First-principles data

crystal  symmetry  system  theory  remark  specific surface energy [J/m^2]
tetragonal Re$_2$TaTi(221) surface  P4/mmm, tetragonal  -  DFT (r2SCAN)  -  3.58
trigonal Cu$_2$Li$_5$Si$_2$(0001) surface  P-3m1, trigonal  -  DFT (r2SCAN)  -  0.57
tetragonal Ga$_2$BeO$_4$(121) surface  I-4, tetragonal  -  DFT (r2SCAN)  -  1.19
rhombohedral Si$_4$BC$_4$P(01-15) surface  R3m, rhombohedral  -  DFT (r2SCAN)  may be polar  3.48
tetragonal Pt$_6$TiHf$_2$Mg$_3$(116) surface  I4/mmm, tetragonal  -  DFT (r2SCAN)  -  1.41
monoclinic Ga$_2$LuLaBa$_2$O$_8$(100) surface  P2$_1$, monoclinic  -  DFT (r2SCAN)  -  0.98
Cu2Ta4O11  R-3c  (10-14) surface  r²SCAN+U  perhaps lowered by a distortion  0.94
monoclinic GaLiGe$_2$N$_4$(110) surface  Pc, monoclinic  -  DFT (r2SCAN)  may be polar  1.86
tetragonal SnGa$_2$MoTa$_8$(203) surface  P4$_2$/mmc, tetragonal  -  DFT (r2SCAN)  -  2.31
NO2F  C2/c  (11-1) surface  r²SCAN+rVV10  perhaps lowered by a distortion  0.09
Cs4Zn2PbSn  Pmmn  (201) surface  DFT (r2SCAN)  -  0.23
trigonal ordered Hf$_{0.25}$Zr$_{0.75}$N(01-12) surface  P3m1, trigonal  -  DFT (r2SCAN)  -  2.11
triclinic Mo$_4$Bi$_7$YO$_{24}$(110) surface  P1, triclinic  -  DFT (r2SCAN)  -  0.58
rhombohedral Ta$_4$C$_3$(10-14) surface  R3m, rhombohedral  -  DFT (r2SCAN)  -  2.75
rhombohedral SnNiO$_3$(0001) surface  R3c, rhombohedral  -  r²SCAN+U  may be polar  1.88
triclinic (C$_2$H$_6$)(CH$_4$)(HCl)$_2$(PCl$_2$F)  P-1, triclinic  (20-1)-oriented surface  r²SCAN+rVV10  perhaps lowered by a distortion  0.08
orthorhombic NbTa$_2$B$_2$(110) surface  Cmmm, orthorhombic  -  DFT (r2SCAN)  -  3.49
orthorhombic InYTe$_3$(001) surface  Fddd, orthorhombic  -  DFT (r2SCAN)  -  0.07
Fe3Co2Ir3  R-3m  (31-42) surface  DFT (r2SCAN)  -  2.58
tetragonal Ga$_2$ZnIr(212) surface  P4$_2$/mnm, tetragonal  -  DFT (r2SCAN)  -  1.40
tetragonal ordered Ba$_{0.5}$Ca$_{0.5}$Al$_4$(113) surface  P4/mmm, tetragonal  -  DFT (r2SCAN)  -  0.87
orthorhombic ordered RbBr$_{0.5}$Cl$_{2.5}$(001) surface  Pmc2$_1$, orthorhombic  -  r²SCAN+rVV10  -  0.22
Zr3N4  Cmmm  (201) surface  DFT (r2SCAN)  -  0.90
pyrite-type MnSe2  Pa-3  (111) surface  DFT (r2SCAN)  -  0.73